formula & symmetry & system & method & remark & change in charged-state formation energy at E_F = VBM, q = +1, hydrostatic ΔV/V = +1.5% [meV] & E_form(ε_biax = -2%) − E_form(ε_biax = 0), (001) plane, q = +1, E_F = E_V [meV] & E_form(ε_biax = +2%) − E_form(ε_biax = 0), (001) plane, q = +1, E_F = E_V [meV] & change in defect formation energy at +1% strain under uniaxial stress along [100], charge state +1, Fermi level at the VBM [meV] \\
\hline
HfZrO4 & Pc & La on Zr's site next to N on O's site, an ordered alloy, in its lowest form at each charge & HSE & the supercell may bias an open shell's anisotropy; not checked against measurements & -358 & 557 & -626 & -134 \\